Relaxed structures from a DFT study of Ni on In's site at the P core of the Lomer edge dislocation in InP (F-43m)

They can include metastable forms and reference structures, such as a clean host or a free molecule. Learned potentials proposed many of the starting structures, and made any amorphous part.

The defect in the dipole's cell (In279NiP280, charge -2, net moment 1 μB), relaxed in r2SCAN:
560
Lattice="20.6708 -20.9767 -2.0937 20.6722 20.9767 2.0832 0 0 16.707" pbc="T T T"
In 20.681 -18.756 -0.015
P 22.853 -17.255 -0.007
P 18.704 -17.215 -0.014
In 21.262 -12.774 -0.005
In 25.399 -12.796 -0.007
In 17.204 -12.659 -0.009
In 13.136 -12.46 -0.007
P 23.347 -11.258 -0.006
P 27.557 -11.34 -0.007
P 19.279 -11.204 -0.005
P 11.029 -11.097 -0.004
P 15.233 -11.099 -0.004
In 8.952 -6.915 -0.003
In 13.095 -6.916 -0.004
In 17.191 -6.832 -0.004
In 21.207 -6.738 -0.006
In 25.374 -6.724 -0.007
In 29.62 -6.614 -0.008
In 33.8 -6.614 -0.009
P 11.024 -5.533 -0.003
P 6.933 -5.432 -0.002
P 15.113 -5.431 -0.004
P 19.128 -5.226 -0.005
P 23.242 -5.223 -0.006
P 27.427 -5.166 -0.007
P 35.958 -5.144 -0.009
P 31.709 -5.02 -0.008
In 9.649 -1.221 -0.003
In 12.389 -1.22 -0.003
In 1.534 -0.756 0
In 5.711 -0.841 -0.001
In 16.321 -0.841 -0.004
In 20.483 -0.761 -0.005
In 24.702 -0.731 -0.006
In 38.592 -0.694 -0.009
In 29.01 -0.64 -0.008
Ni 34.442 -0.586 -0.009
P 34.036 -1.902 1.844
In 36.024 -3.556 2.046
In 37.262 2.182 1.984
In 29.959 2.725 2.038
In 33.494 2.65 2
P 20.219 -20.204 2.078
In 18.993 -15.756 2.069
In 23.118 -15.781 2.08
P 25.279 -14.307 2.081
P 21.104 -14.25 2.081
P 17.109 -14.089 2.081
In 19.296 -9.758 2.083
In 23.369 -9.754 2.082
In 27.56 -9.783 2.079
In 11.025 -9.694 2.084
In 15.219 -9.697 2.083
P 8.926 -8.322 2.086
P 13.124 -8.322 2.085
P 17.272 -8.253 2.084
P 21.314 -8.219 2.083
P 25.455 -8.249 2.081
P 29.628 -8.192 2.075
In 11.022 -4.124 2.086
In 7.06 -4.013 2.086
In 14.981 -4.013 2.085
In 18.901 -3.761 2.083
In 23.027 -3.733 2.082
In 27.296 -3.645 2.079
In 31.842 -3.414 2.063
P 9.071 -2.575 2.085
P 12.973 -2.573 2.085
P 5.251 -2.278 2.087
P 16.79 -2.275 2.084
P 20.884 -2.218 2.083
P 25.055 -2.205 2.082
P 38.318 -2.199 2.072
P 29.391 -2.117 2.077
In 8.499 2.013 2.086
In 13.541 2.015 2.084
In 4.202 2.186 2.086
In 17.838 2.188 2.083
In 22.024 2.219 2.082
In 26.123 2.252 2.077
P 11.023 3.214 2.085
P 6.456 3.616 2.086
P 15.588 3.617 2.084
P 19.862 3.723 2.083
P 23.999 3.772 2.082
P 35.574 4.035 2.074
P 27.847 4.056 2.072
P 31.748 4.426 2.061
In 8.948 8.021 2.086
In 13.102 8.022 2.085
In 17.319 8.185 2.084
In 21.454 8.211 2.083
In 25.516 8.329 2.08
In 29.595 8.519 2.078
P 11.025 9.616 2.086
P 15.163 9.639 2.085
P 19.369 9.724 2.084
P 23.44 9.777 2.082
P 27.494 9.875 2.081
In 25.526 14.147 2.081
In 21.505 14.246 2.083
In 17.331 14.275 2.084
P 19.472 15.758 2.083
P 23.589 15.75 2.082
P 35.95 -5.134 4.135
P 31.704 -5.032 4.142
In 34.402 -0.702 4.079
P 36.662 0.834 4.143
In 35.688 5.476 4.148
In 31.712 5.788 4.141
In 20.689 -18.763 4.167
P 22.854 -17.255 4.17
P 18.718 -17.209 4.168
In 21.26 -12.776 4.169
In 25.398 -12.797 4.169
In 17.204 -12.657 4.168
In 13.134 -12.462 4.166
P 23.345 -11.259 4.17
P 27.555 -11.341 4.167
P 19.278 -11.204 4.171
P 11.028 -11.099 4.171
P 15.231 -11.101 4.171
In 8.951 -6.917 4.175
In 13.094 -6.917 4.174
In 17.19 -6.832 4.173
In 21.205 -6.739 4.171
In 25.37 -6.726 4.169
In 29.608 -6.626 4.16
In 33.8 -6.625 4.166
P 11.023 -5.534 4.174
P 6.933 -5.433 4.175
P 15.112 -5.432 4.173
P 19.127 -5.226 4.172
P 23.24 -5.223 4.17
P 27.423 -5.168 4.167
In 9.65 -1.221 4.173
In 12.39 -1.221 4.174
In 1.551 -0.76 4.173
In 5.716 -0.842 4.175
In 16.321 -0.841 4.172
In 20.482 -0.761 4.171
In 24.699 -0.73 4.167
In 38.667 -0.726 4.153
In 28.993 -0.649 4.155
P 7.933 0.62 4.174
P 14.108 0.622 4.173
P 3.748 0.741 4.175
P 18.293 0.742 4.171
P 22.489 0.772 4.171
P 26.708 0.832 4.169
P 30.587 1.38 4.163
P 32.818 1.36 4.162
In 11.023 4.813 4.173
In 6.652 5.11 4.174
In 15.393 5.112 4.172
In 19.596 5.2 4.171
In 23.722 5.238 4.169
In 27.715 5.495 4.157
P 8.921 6.45 4.174
P 13.126 6.451 4.173
P 17.438 6.672 4.172
P 21.61 6.733 4.171
P 25.614 6.892 4.166
P 29.612 7.119 4.16
P 33.805 7.124 4.162
In 11.029 11.188 4.173
In 15.162 11.198 4.172
In 19.344 11.233 4.171
In 23.42 11.227 4.17
In 27.503 11.281 4.169
P 17.259 12.737 4.169
P 25.449 12.723 4.17
P 13.094 12.786 4.171
P 21.402 12.762 4.171
In 23.807 17.218 4.17
In 19.671 17.257 4.167
P 21.826 18.758 4.17
In 36.099 -3.655 6.247
P 34.01 -2.106 6.243
In 37.271 2.234 6.23
In 33.473 2.74 6.238
In 29.926 2.756 6.247
In 29.597 8.513 6.248
In 17.33 14.277 6.248
P 20.219 -20.205 6.26
In 18.995 -15.752 6.26
In 23.119 -15.782 6.259
P 25.279 -14.306 6.258
P 21.105 -14.249 6.259
P 17.113 -14.083 6.261
In 19.294 -9.759 6.26
In 23.367 -9.756 6.258
In 27.556 -9.787 6.255
In 11.025 -9.698 6.262
In 15.217 -9.701 6.261
P 8.926 -8.325 6.262
P 13.123 -8.324 6.261
P 17.27 -8.255 6.261
P 25.453 -8.251 6.257
P 21.312 -8.22 6.259
P 29.625 -8.196 6.25
In 11.022 -4.124 6.262
In 7.061 -4.013 6.263
In 14.981 -4.013 6.261
In 18.901 -3.761 6.26
In 23.024 -3.734 6.258
In 27.28 -3.655 6.256
In 31.717 -3.515 6.251
P 9.071 -2.574 6.261
P 12.973 -2.573 6.262
P 5.251 -2.277 6.263
P 16.79 -2.275 6.26
P 20.884 -2.217 6.259
P 25.052 -2.203 6.258
P 38.325 -2.201 6.251
P 29.376 -2.113 6.255
In 8.5 2.013 6.263
In 13.54 2.015 6.261
In 4.203 2.186 6.263
In 17.836 2.188 6.26
In 22.019 2.219 6.259
In 26.113 2.252 6.256
P 11.023 3.215 6.262
P 6.456 3.617 6.263
P 15.587 3.617 6.261
P 19.859 3.723 6.26
P 23.992 3.773 6.259
P 27.818 4.074 6.255
P 35.575 4.068 6.254
P 31.703 4.469 6.253
In 8.947 8.02 6.262
In 13.102 8.022 6.261
In 17.319 8.184 6.26
In 21.455 8.211 6.259
In 25.517 8.328 6.254
P 11.024 9.615 6.26
P 15.163 9.638 6.259
P 19.369 9.724 6.259
P 23.441 9.776 6.257
P 27.497 9.872 6.254
In 25.526 14.146 6.259
In 21.504 14.246 6.258
P 23.588 15.749 6.259
P 19.471 15.761 6.256
P 22.854 -17.255 8.348
In 21.26 -12.776 8.349
In 25.398 -12.797 8.347
P 23.345 -11.259 8.347
P 27.556 -11.34 8.346
P 19.278 -11.205 8.35
In 13.094 -6.917 8.349
In 17.189 -6.832 8.349
In 21.204 -6.739 8.348
In 25.366 -6.729 8.346
In 29.592 -6.648 8.346
In 33.803 -6.645 8.345
P 11.023 -5.534 8.35
P 15.112 -5.432 8.349
P 19.126 -5.226 8.348
P 23.239 -5.223 8.347
P 27.42 -5.171 8.346
P 35.965 -5.167 8.345
P 31.692 -5.063 8.345
In 16.321 -0.841 8.349
In 20.482 -0.762 8.348
In 24.697 -0.731 8.347
In 34.41 -0.657 8.344
In 38.678 -0.734 8.344
In 28.986 -0.649 8.346
P 14.108 0.622 8.35
P 18.293 0.742 8.348
P 22.489 0.772 8.348
P 26.707 0.833 8.347
P 36.675 0.837 8.343
P 30.58 1.384 8.345
P 32.812 1.38 8.344
In 15.392 5.112 8.35
In 19.594 5.2 8.348
In 23.717 5.239 8.348
In 27.705 5.505 8.345
In 35.689 5.493 8.345
In 31.702 5.815 8.345
P 17.437 6.673 8.349
P 21.607 6.735 8.349
P 25.605 6.898 8.346
P 29.598 7.134 8.345
P 33.802 7.134 8.345
In 11.026 11.182 8.349
In 15.166 11.194 8.348
In 19.344 11.233 8.345
In 23.421 11.225 8.346
In 27.505 11.274 8.346
P 17.258 12.74 8.34
P 25.452 12.719 8.346
P 13.095 12.779 8.345
P 21.403 12.762 8.347
In 19.681 17.248 8.346
In 23.809 17.216 8.346
P 21.828 18.759 8.347
In 20.689 -18.763 8.353
P 18.718 -17.208 8.352
In 17.204 -12.657 8.354
In 13.133 -12.462 8.357
P 11.027 -11.099 8.352
P 15.231 -11.101 8.351
In 8.952 -6.917 8.35
P 6.934 -5.433 8.351
In 9.65 -1.222 8.35
In 12.39 -1.221 8.351
In 1.553 -0.762 8.353
In 5.716 -0.842 8.352
P 7.933 0.62 8.351
P 3.747 0.74 8.353
In 11.023 4.813 8.351
In 6.652 5.11 8.352
P 8.921 6.45 8.351
P 13.126 6.451 8.35
P 20.218 -20.204 10.441
In 23.118 -15.781 10.438
P 25.279 -14.306 10.435
P 21.103 -14.25 10.438
P 17.109 -14.089 10.441
In 19.295 -9.758 10.438
In 23.367 -9.756 10.435
In 27.557 -9.787 10.437
In 11.025 -9.694 10.44
In 15.219 -9.697 10.438
P 8.925 -8.322 10.44
P 13.124 -8.322 10.438
P 17.272 -8.253 10.437
P 25.454 -8.251 10.435
P 21.313 -8.219 10.436
P 29.625 -8.196 10.441
In 11.022 -4.125 10.438
In 7.061 -4.013 10.439
In 14.981 -4.013 10.438
In 18.901 -3.762 10.437
In 23.024 -3.735 10.436
In 27.28 -3.655 10.436
In 36.099 -3.655 10.442
In 31.717 -3.515 10.439
P 9.071 -2.575 10.438
P 12.973 -2.573 10.439
P 5.251 -2.278 10.441
P 16.79 -2.276 10.437
P 20.884 -2.217 10.437
P 25.052 -2.204 10.436
P 38.325 -2.201 10.436
P 29.376 -2.113 10.436
P 34.01 -2.106 10.445
In 8.499 2.013 10.44
In 13.54 2.015 10.438
In 4.203 2.186 10.442
In 17.836 2.188 10.437
In 22.019 2.219 10.437
In 26.113 2.252 10.438
In 29.926 2.757 10.442
P 11.023 3.215 10.439
P 6.456 3.617 10.44
P 15.587 3.617 10.438
P 19.859 3.723 10.437
P 23.992 3.772 10.436
P 27.817 4.074 10.435
P 35.574 4.068 10.436
P 31.703 4.47 10.437
In 8.947 8.02 10.44
In 13.102 8.022 10.439
In 17.32 8.184 10.438
In 21.452 8.214 10.437
In 25.516 8.328 10.438
In 29.596 8.514 10.443
P 11.024 9.615 10.439
P 15.163 9.639 10.438
P 19.367 9.729 10.438
P 23.44 9.777 10.437
P 27.496 9.872 10.438
In 25.527 14.145 10.434
In 21.507 14.244 10.436
In 17.348 14.253 10.438
P 23.59 15.75 10.435
P 19.474 15.758 10.437
In 18.992 -15.756 10.45
In 37.271 2.234 10.456
In 33.472 2.74 10.45
In 20.681 -18.757 12.535
P 22.853 -17.255 12.525
P 18.703 -17.215 12.534
In 21.262 -12.774 12.525
In 25.399 -12.797 12.524
In 17.204 -12.658 12.53
In 13.135 -12.46 12.53
P 23.347 -11.258 12.524
P 27.556 -11.34 12.525
P 19.278 -11.204 12.526
P 11.028 -11.097 12.528
P 15.233 -11.099 12.526
In 8.951 -6.915 12.528
In 13.095 -6.916 12.527
In 17.19 -6.832 12.526
In 21.205 -6.739 12.525
In 25.37 -6.727 12.524
In 29.609 -6.626 12.531
In 33.8 -6.624 12.524
P 11.023 -5.533 12.527
P 6.933 -5.432 12.528
P 15.113 -5.431 12.527
P 19.127 -5.226 12.525
P 23.241 -5.223 12.524
P 27.424 -5.168 12.526
P 31.703 -5.032 12.548
In 9.65 -1.222 12.527
In 12.39 -1.221 12.527
In 1.551 -0.76 12.533
In 5.716 -0.842 12.529
In 16.321 -0.841 12.526
In 20.482 -0.762 12.526
In 24.699 -0.731 12.527
In 38.666 -0.725 12.535
In 28.993 -0.649 12.536
P 7.933 0.62 12.528
P 14.108 0.622 12.526
P 3.748 0.741 12.53
P 18.293 0.741 12.525
P 22.489 0.772 12.524
P 26.708 0.832 12.524
P 36.662 0.834 12.543
P 30.586 1.381 12.527
P 32.818 1.359 12.526
In 11.023 4.813 12.527
In 6.652 5.11 12.529
In 15.393 5.112 12.526
In 19.596 5.2 12.526
In 23.721 5.238 12.525
In 27.715 5.495 12.534
In 35.688 5.476 12.543
In 31.712 5.788 12.548
P 8.921 6.45 12.528
P 13.126 6.451 12.527
P 17.438 6.672 12.526
P 21.609 6.734 12.524
P 25.613 6.892 12.527
P 29.611 7.12 12.531
P 33.804 7.124 12.527
In 11.026 11.182 12.529
In 15.166 11.194 12.529
In 19.343 11.234 12.53
In 23.419 11.227 12.525
In 27.502 11.281 12.524
P 17.258 12.741 12.536
P 25.448 12.723 12.523
P 13.095 12.78 12.532
P 21.402 12.763 12.526
In 19.681 17.248 12.528
In 23.809 17.216 12.525
P 21.828 18.759 12.526
P 35.95 -5.133 12.555
In 34.401 -0.702 12.609
P 20.197 -20.207 14.614
In 19 -15.751 14.614
In 23.12 -15.78 14.613
P 25.28 -14.306 14.612
P 21.108 -14.245 14.613
P 17.107 -14.092 14.614
In 19.297 -9.758 14.614
In 23.369 -9.754 14.613
In 27.56 -9.783 14.613
In 11.026 -9.694 14.616
In 15.219 -9.697 14.615
P 8.926 -8.322 14.616
P 13.125 -8.321 14.615
P 17.272 -8.253 14.614
P 21.314 -8.218 14.613
P 25.455 -8.249 14.613
P 29.628 -8.192 14.616
In 11.022 -4.124 14.616
In 7.06 -4.012 14.617
In 14.982 -4.013 14.615
In 18.902 -3.761 14.614
In 23.027 -3.733 14.613
In 27.295 -3.645 14.614
In 36.024 -3.554 14.643
In 31.841 -3.413 14.627
P 9.071 -2.575 14.615
P 12.973 -2.573 14.616
P 5.251 -2.278 14.617
P 16.791 -2.275 14.614
P 20.885 -2.218 14.614
P 25.055 -2.205 14.613
P 38.319 -2.199 14.616
P 29.39 -2.116 14.614
In 8.499 2.013 14.617
In 13.541 2.015 14.615
In 4.201 2.186 14.62
In 17.838 2.188 14.614
In 22.024 2.219 14.614
In 26.123 2.253 14.617
P 11.023 3.214 14.616
P 6.456 3.616 14.617
P 15.588 3.617 14.615
P 19.861 3.723 14.614
P 23.999 3.772 14.613
P 35.572 4.035 14.616
P 27.846 4.057 14.618
P 31.747 4.426 14.628
In 8.947 8.02 14.617
In 13.102 8.022 14.616
In 17.319 8.184 14.615
In 21.454 8.211 14.614
In 25.516 8.329 14.613
In 29.595 8.519 14.614
P 11.024 9.615 14.618
P 15.163 9.638 14.617
P 19.369 9.724 14.615
P 23.44 9.777 14.612
P 27.494 9.875 14.612
In 25.525 14.148 14.612
In 21.503 14.246 14.615
In 17.33 14.277 14.628
P 19.471 15.761 14.618
P 23.587 15.751 14.613
In 37.261 2.183 14.701
In 33.492 2.65 14.688
In 29.957 2.726 14.652
P 34.035 -1.901 14.844
P 7.931 0.62 16.705
P 14.108 0.621 16.703
P 3.741 0.739 16.706
P 18.293 0.741 16.702
P 36.483 0.728 16.696
P 22.49 0.772 16.701
P 26.711 0.828 16.7
P 32.952 1.14 16.697
P 30.677 1.317 16.698
In 11.024 4.813 16.704
In 6.653 5.111 16.705
In 15.393 5.112 16.703
In 19.596 5.2 16.702
In 23.721 5.237 16.701
In 27.711 5.497 16.699
In 35.684 5.469 16.699
In 31.706 5.799 16.698
P 8.922 6.45 16.705
P 13.126 6.451 16.704
P 17.438 6.672 16.703
P 21.61 6.733 16.702
P 25.611 6.894 16.7
P 29.605 7.125 16.699
P 33.806 7.127 16.698
In 11.029 11.188 16.705
In 15.162 11.198 16.704
In 19.344 11.233 16.703
In 23.42 11.227 16.701
In 27.503 11.281 16.7
P 17.259 12.737 16.707
P 25.449 12.723 16.7
P 13.095 12.786 16.706
P 21.402 12.762 16.702
In 23.807 17.218 16.702
In 19.671 17.257 16.707
P 21.825 18.759 16.702
